| crystal | symmetry | case | theory | average DOS within approximately ±0.2 eV of the Fermi level [states/eV per atom] |
|---|---|---|---|---|
| TiRuAl5 | P4/mmm | -3% biaxial strain in the (001) plane | LDA | 0.376 |
| WIr$_{4}$ intermetallic | I4/m | - | LDA | 0.838 |